{"compound": "VWC2", "space_group": "P31m, trigonal", "method": "r²SCAN+SOC", "near-Fermi-level density of states (DOS, window half-width ≈ 0.4 eV) [states/eV per atom]": 0.345}
{"compound": "Cs2SiAsP", "space_group": "Ima2, orthorhombic", "method": "EV93", "direction-averaged hole mass mh (harmonic mean) [m_0]": 0.886}
{"compound": "Pt3ZrS5Te3", "space_group": "P3m1", "method": "r²SCAN+D3(BJ)", "near-Fermi-level density of states (DOS, window half-width ≈ 0.4 eV) [states/eV per atom]": 0.244}
{"compound": "Rh9V2Ti", "space_group": "P-3m1, trigonal", "method": "MACE-MPA-0 (machine-learned potential)", "K0 [GPa]": 249}
{"compound": "RuHf2", "space_group": "I4/mmm, tetragonal", "system": "at the lattice parameters of Ti2Ru", "method": "PBEsol", "room-temperature resistivity [micro-ohm cm]": 9.3}
{"compound": "Sr2SnBi2", "space_group": "Cmc21", "method": "PBEsol+D3", "remark": "doubtful: it includes the strain energy of another functional's geometry", "ΔEf [eV/atom]": -0.68}
{"compound": "Mo6Ta2TiZr", "space_group": "Amm2, orthorhombic", "system": "under biaxial strain of -1.5% in the (001) plane", "method": "EAM (force field)", "elastic strain energy [meV/atom]": 9.125, "average in-plane normal stress (+ tensile, − compressive) [GPa]": -6.029}
{"compound": "GaAg2BS4", "space_group": "I-4, tetragonal", "method": "PBEsol", "remark": "without LO-TO splitting", "top zone-centre optical mode [1/cm]": 612}
{"compound": "PtTiS2Se2", "space_group": "Cm, monoclinic", "method": "rev-vdW-DF2", "arithmetic mean of the Voigt and Reuss shear moduli [GPa]": 22.93, "E_Hill [GPa]": 57.82, "Poisson's ratio (Hill)": 0.261}
{"compound": "PbHfAlNaO6", "space_group": "R3, rhombohedral", "method": "HSE06", "highest zone-center phonon frequency of the computed cell [1/cm]": 749.2, "mixing energy relative to NaAlPb2O6 and NaAlHf2O6 in the R3 structure [meV/atom]": 5.678}
{"compound": "MgHg2ZnS4", "space_group": "R3m", "method": "PET-OMAD-S (machine-learned potential)", "lowest optical-branch frequency at the BZ center (negative for an imaginary mode) [1/cm]": 22.38}
{"compound": "MgBa3C4N8", "space_group": "R-3m, rhombohedral", "method": "HSE06", "mean atomic volume [Å3/atom]": 17.5}
{"compound": "NiPt2Au9", "space_group": "C2/m", "system": "+3% biaxial strain in the (001) plane", "method": "HSE06", "mean atomic volume [Å3/atom]": 17.0}
{"compound": "zinc aluminate spinel", "space_group": "Fd-3m, cubic", "method": "AM05+U", "relative permittivity εr (electronic contribution, averaged over directions)": 3.338, "directionally averaged long-wavelength refractive index": 1.827, "birefringence Δn (ne − no)": 0.000, "expt.": "refractive index = 1.8 (gahnite, at 589 nm, approximate value)"}
{"compound": "cubic Laves phase Pd2Sr", "space_group": "Fd-3m, cubic", "method": "PBEsol", "room-temperature resistivity [micro-ohm cm]": 24.8}
{"compound": "Mn5Cu", "space_group": "Cmmm", "method": "PBEsol", "remark": "doubtful", "magnetic moment per atom [μ_B/atom]": 0.17}
{"compound": "Hg2Cd2MgTe5", "space_group": "R3m, rhombohedral", "method": "B3LYP", "remark": "doubtful: the k-mesh, or the interpolation on it, may be too coarse", "calculated Eg [eV]": 1.08}
{"compound": "Ag2SrBaSbAs", "space_group": "C2/m, monoclinic", "method": "OFR2", "remark": "doubtful: it includes the strain energy of another functional's geometry", "mixing energy relative to BaSrAg2Sb2 and BaSrAg2As2 in the P-3m1 structure [meV/atom]": 9.444}
{"compound": "YRb3Cl6", "space_group": "R-3, rhombohedral", "method": "PBEsol", "remark": "doubtful", "direction-averaged hole mass mh (harmonic mean) [m_0]": 4.245}
{"compound": "Pb6Se5Te", "space_group": "C2/m, monoclinic", "method": "HSE06", "calculated Eg [eV]": 0.84}
{"compound": "ordered ZnS0.2Te0.8", "space_group": "I-4, tetragonal", "method": "SG4", "mean atomic volume [Å3/atom]": 25.9}
{"compound": "CuLuO2", "space_group": "R-3m, rhombohedral", "system": "under biaxial strain of -1% in the (10-10) plane", "method": "MS0", "elastic strain energy [meV/atom]": 3.472, "average in-plane normal stress (+ tensile, − compressive) [GPa]": -3.115}
{"compound": "AlCaSr2N3", "space_group": "P4/mmm, tetragonal", "method": "r2SCAN", "ρ [g/cc]": 3.668, "average nearest-neighbor distance [angstrom]": 2.165, "cell length a [angstrom]": 3.717, "cell length c [angstrom]": 9.314, "mean Al-site bond distance (CN = 2) [angstrom]": 1.746}
{"compound": "SnNbS4", "space_group": "C2/m, monoclinic", "method": "r2SCAN", "calculated Eg [eV]": 0.00}
{"compound": "ordered CaS0.5Te0.5", "space_group": "R3m, rhombohedral", "method": "mBEEF", "ΔEf [eV/atom]": -1.83}
{"compound": "VHf3CN2", "space_group": "I4mm, tetragonal", "method": "r²SCAN+rVV10", "mean atomic volume [Å3/atom]": 12.6}
{"compound": "Cu2LuLaO2Se2", "space_group": "P4mm, tetragonal", "method": "PBEsol", "calculated direct gap Eg,dir [eV]": 1.064}
{"compound": "Cu3NaSSe", "space_group": "P3m1, trigonal", "method": "HSE03", "calculated Eg [eV]": 1.86}
{"compound": "SnMg2GeP4", "space_group": "I-4, tetragonal", "method": "MS-B86bl", "remark": "doubtful: it includes the strain energy of another functional's geometry", "ΔEf [eV/atom]": -0.34}
{"compound": "Ga2In4As3Sb3", "space_group": "P3m1, trigonal", "system": "under uniaxial strain of +1% in the [1-100] direction, other dimensions fixed", "method": "HISS", "elastic strain energy [meV/atom]": 0.590, "uniaxial tensile stress (negative in compression) [GPa]": 0.847}
{"compound": "GaZr4O2S", "space_group": "P-6m2, hexagonal", "method": "HSE06", "calculated Eg [eV]": 0.00}
{"compound": "Th2N2Se", "space_group": "P-3m1, trigonal", "system": "uniaxial strain ∥ [1-100]: -1%", "method": "HSE06", "calculated direct gap Eg,dir [eV]": 2.456}